SrLaRu2Ge2 (P4mm), under +2.25% shear between [100] and [001] / HISS / calculated E_gap 0.00 eV
ScInS2 (R3m), external pressure of 2 GPa / M06-SX / calculated E_gap 0.94 eV
Pb6CdSnSe8 (P2/m) / BEEF-vdW / calculated E_gap 0.40 eV
KRbSe2O8F2 (P1), -3% biaxial strain in the (010) plane / r²SCAN+rVV10 / calculated E_gap 3.54 eV
Ba3In2As2P2 (Cm) / evGW@r²SCAN / calculated E_gap 0.78 eV
BeSnSi2As4 (I-4) / DFT-HSE06 / calculated E_gap 0.00 eV
Ge2S2SeTe (Pm), (100)-plane biaxial strain: +1.5%, cell clamped out of plane / r²SCAN+D3(BJ) / calculated E_gap 0.00 eV
C6H4F4Br2P2 (P-1) / HSE06+D3 / calculated E_gap 3.69 eV
Ag2InSbSe4 (Aem2) / DFT-HSE06 / calculated E_gap 1.87 eV
ZnRhTe (F-43m) / WC / calculated E_gap 0.00 eV
Ga3Al3P4N2 (P3m1) / PBEsol+SOC / calculated E_gap 0.00 eV
Ti3NbAlCo (Amm2) / DFT-PBEsol / calculated E_gap 0.00 eV
Ti3Ag3Ir2 (R-3m) / DFT-r2SCAN / calculated E_gap 0.00 eV
scandium dioxide (C2/m), ε_biax = -1.2% in the (001) plane / BLYP / calculated E_gap 3.36 eV
CoZrF6 (I4/m) / DFT-HSE06 / calculated E_gap 4.38 eV
TaAl (Pm-3m) / HISS / calculated E_gap 0.00 eV [experiment: TaAl (phase not stated): band gap = 0 eV (metallic, no gap)]
Ba2Y2Si2O (I4/mmm) / DFT-HSE06 / calculated E_gap 0.00 eV
Sc2MnCdC (P4/mmm), in the unit cell of Sc2MnAuC / HSE03 / calculated E_gap 0.00 eV
Ir3RuTe8 (R-3) / MS0 / calculated E_gap 0.00 eV
LaAlO3 (Imma) / PBEsol+U / calculated E_gap 3.72 eV [experiment: LaAlO3 (perovskite): band gap = 5.6 eV (d-state bandgap)]
PbAs2S4 (R-3m) / DFT-HSE06 / calculated E_gap 1.38 eV
xenon (Fm-3m), initially FCC / DD-RSH-CAM / calculated E_gap 10.31 eV [experiment: Xe (solid): band gap = 9.28 eV (Wannier exciton series limit, exciton absorption spectra)]
ordered Pd2In0.5Ga2.5 (Cm) / DFT-PBEsol / calculated E_gap 0.00 eV
Au3Cd (I4/mmm) / DFT-HSE06 / calculated E_gap 0.00 eV